- Ag5NiSn2 [Pmmn], -1.6% biaxial strain in the (100) plane: PBEsol N(E) within ~0.4 eV of E<sub>F</sub> 0.385 states/eV per atom, E<sub>strained</sub> − E<sub>unstrained</sub> 4.275 meV/atom, mean biaxial stress (tension positive) -2.634 GPa
- tetragonal Hf<sub>3</sub>ZrO<sub>8</sub> [P-42m], -2.25% (001) biaxial strain: r2SCAN electron effective mass 1.08 m_0
- monoclinic K<sub>2</sub>Ti<sub>7</sub>V<sub>2</sub>O<sub>19</sub> [C2/m]: PBE+U maximum local spin moment 1.040 μ_B
- InScN2 [R3m]: PET-OMat-S (machine-learned potential) enthalpy of formation -0.8 eV atom⁻¹
- Mg2Pb2SSeTe2 [P4mm]: MACE-MPA-0 (machine-learned potential) (remark: doubtful: it includes the strain energy of another functional's geometry) enthalpy of formation -0.6 eV atom⁻¹
- trigonal HfZr [P-3m1]: optB86b-vdW volume 22 Å^3/atom
- LaYTi2O6 [P4/mmm]: PBE N(E) within ~0.2 eV of E<sub>F</sub> 0.392 states/eV per atom
- monoclinic Ag<sub>11</sub>CuSn<sub>4</sub> [Pm], -3% (001) biaxial strain: PBE computed band gap 0.0 eV
- orthorhombic Hf<sub>2</sub>ZrSiO<sub>8</sub> [Amm2], keeping the Hf<sub>2</sub>ZrTiO<sub>8</sub> lattice: LDA computed band gap 3.1 eV
- orthorhombic VWN<sub>2</sub> [Imm2], uniaxially strained by +1.6% along [001]: r²SCAN+rVV10 N(E) within ~0.2 eV of E<sub>F</sub> 0.528 states/eV per atom, ⟨v<sub>F</sub>⟩ 3.808 10⁵ m/s
- wurtzite gallium phosphide, +1.5% (11-20) biaxial strain: PBE+D3(BJ) E<sub>strained</sub> − E<sub>unstrained</sub> 5.087 meV/atom, mean biaxial stress (tension positive) 2.651 GPa
- Hf5As5O2 [C2/m]: PBEsol mass per unit volume 10.75 g cm⁻³, nearest-neighbor distance averaged over all atoms 2.379 Å, lattice parameter a 12.27 Å, b-axis length 3.451 Å, lattice parameter c 9.635 Å, angle between the a and c axes of the conventional cell 100.2 °